Simulation summary

According to r²SCAN, Zr3P [P42/n] has a formation energy of -0.94 eV/atom.
At the r2SCAN+rVV10 level, C8H8BiCl3N4 [P-1] shows a formation energy of -0.18 eV/atom.
According to r²SCAN, LiInMo3O8 [P3m1] has a formation energy of -2.13 eV/atom.
According to r²SCAN, rock-salt protactinium mononitride has a formation energy of -1.78 eV/atom.
At the r²SCAN level, a random alloy of Nb0.75Ti0.25NiP [Pnma] shows a formation energy of -0.97 eV/atom.
At the r²SCAN level, a random mixed crystal of CuxAg1−xGaSe2 (x = 0.875) [I-42d] shows a formation energy of -0.57 eV/atom.
At the r2SCAN+rVV10 level, CuPdF5 [C2/c] shows a formation energy of -1.55 eV/atom.
At the r²SCAN level, strontium iron arsenide [I4/mmm] shows a formation energy of -0.64 eV/atom.
According to r²SCAN, AlZr3N2 [P6_3/mmc] has a formation energy of -1.44 eV/atom.
According to r2SCAN+rVV10, Ca4S3 [R-3m] has a formation energy of -2.09 eV/atom.
At the r²SCAN level, a random alloy of Zr0.625Nb0.375O2 [P21/c] shows a formation energy of -3.34 eV/atom.
According to r2SCAN+rVV10, ZnInSbF6 [P3] has a formation energy of -2.31 eV/atom.
According to r2SCAN+U, a random alloy of BiFe0.125Al0.875O3 [R3c] has a formation energy of -2.24 eV/atom.
According to r²SCAN, a random mixed crystal of ScxSr1−xGe (x = 0.5) [Cmcm] has a formation energy of -0.66 eV/atom.
According to r²SCAN, Ca6NbO8 [Fm-3m] has a formation energy of -3.14 eV/atom.
At the r²SCAN level, bismuth indate [Pnma] shows a formation energy of -1.53 eV/atom.